DFT results

1. orthorhombic Hf<sub>3</sub>B<sub>4</sub> (Immm, orthorhombic): r2SCAN total magnetic moment per atom 0.0 μB per atom
2. tetragonal MgZrGa<sub>2</sub> (P4/mmm, tetragonal): r2SCAN total magnetic moment per atom 0.0 μB per atom
3. chalcopyrite AgInS<sub>2</sub>: HSE06 total magnetic moment per atom 0.0 μB per atom
4. rhombohedral GaGeSe (R-3m, rhombohedral): r²SCAN+rVV10 total magnetic moment per atom 0.0 μB per atom
5. Cu3Sc3Te8 (R-3m): r2SCAN total magnetic moment per atom 0.0 μB per atom
6. orthorhombic Co<sub>13</sub>Ga<sub>3</sub> (Amm2, orthorhombic): r2SCAN total magnetic moment per atom 1.3 μB per atom
7. orthorhombic Pd<sub>2</sub>Se (Pnma, orthorhombic): r²SCAN+rVV10 total magnetic moment per atom 0.0 μB per atom
8. tetragonal Tb<sub>2</sub>CuAl (P4/mmm, tetragonal): r2SCAN (remark: 4f moments left out) total magnetic moment per atom 0.0 μB per atom